Computed values

r2SCAN ΔSCF on r2SCAN+rVV10 geometries predicts that a surface Ir atom (bonded to 9 Ir, and to C of the adsorbate; 0.2 Å above the adsorbate-free surface's top heavy atom) beside intact adsorbed COS on adsorbate-free Ir (111) facet (coverage 0.98 per nm²) (remark: its lab check passed, but had no case like this; at best metastable, as a reacted form is lower) has a core-level Ir 4f7/2 binding energy (from the Fermi level, calibrated to one measured line) of 60.89 eV, a core-level Ir 4f7/2 binding-energy shift (relative to the substrate's own line) of 0.08 eV, an initial-state part of the Ir 4f7/2 shift (relative to the substrate's own line) of -0.09 eV and a final-state (screening) part of the Ir 4f7/2 shift (relative to the substrate's own line) of 0.17 eV.